Calculations on the etch step (*O)3SiCl + HCl(g) + H2O(g) → (*O)2SiCl2 + *OH + H2O(g) (HCl breaking the Si-O back bond, with H2O as the proton's relay) on α-cristobalite SiO2(101) with 4.9 single silanols per nm² (1.63 nm² cell) with r2SCAN+rVV10 yield an E$_{HOMO}$ − E$_{vac}$ of the slab (after the step, any gaseous product desorbed) of -8.03 eV, a vacuum-aligned lowest unoccupied level of the product slab, free of gaseous products of -1.64 eV and an outward dipole difference per cell, μ$_{final}$ − μ$_{initial}$, between the surfaces after and before the step, with any gaseous product desorbed of 0.01 e Å.